First-principles data

amorphous InGaZnO4 of low density (5.53 g/cm³), O atom (bonded to 2 Ga and 1 Zn at 1.86 to 1.94 Å), defect-free, quenched sample 5
functional: DFT-r2SCAN
remark: such values missed their lab check; a learned potential made the glass
NQCC C_Q for ¹⁷O: 5.74 MHz
EFG asymmetry parameter η: 0.19